HSE06 run on monoclinic hafnia (P21/c), (v_O–Sc_Hf) defect complex, charge 0, spin 1/2, on the O site with 3 Hf at a mean 2.08 Å, about C1 symmetry, nucleus: Hf with 6 O at 2.04 to 2.22 Å, 3.43 Å from the atom with the most spin (remark: hardly checked against measurements for such a metal; the orbital term is left out, and may be large; the isotropic part lacks core polarization) finished: principal ¹⁷⁷Hf hyperfine value (smallest in size) = 71.4 MHz, principal ¹⁷⁷Hf hyperfine value (middle in size) = 75.7 MHz, principal ¹⁷⁷Hf hyperfine value (largest in size) = 103 MHz
HSE06 run on ordered Hf0.5Zr0.5O2 (Pc), Sb_Hf defect, polar orthorhombic phase, Hf and Zr in alternate (001) planes, charge 0, spin 1/2, about C1 symmetry, nucleus: Hf with 7 O at 2.06 to 2.26 Å, 3.69 Å from the atom with the most spin (remark: this charge is never the stable one; the isotropic part lacks core polarization) finished: principal ¹⁷⁷Hf hyperfine value (smallest in size) = 3.40 MHz, principal ¹⁷⁷Hf hyperfine value (middle in size) = 3.77 MHz, principal ¹⁷⁷Hf hyperfine value (largest in size) = 5.52 MHz